Simulation summary

defective α-AlF3(01-12) surface with one AlF3 added as an ad-unit, reaction Al* + 3 F* + 2 SiH4(g) → AlH2F(g) + 2 SiH3F(g) at the added Al atom (originally bonded to 5 F), surface unit cell of 1.92 nm² | HSE06-D3(BJ)//r2SCAN+rVV10 (remark: r2SCAN+rVV10 missed its lab check on which materials etch) | overall reaction energy per atom removed 4.30 eV
gaseous MoF2Cl⁻, quintet, anion of: chlorodifluoromolybdenum | ωB97X-D3(BJ) | central atom–ligand distance d(Mo–F) 1.978 Å | distance between the molybdenum and chlorine atoms 2.409 Å | smallest Cl–Mo–F bond angle 135 deg | largest chlorine–molybdenum–fluorine bond angle 136 deg | F-Mo-F bond angle 89 deg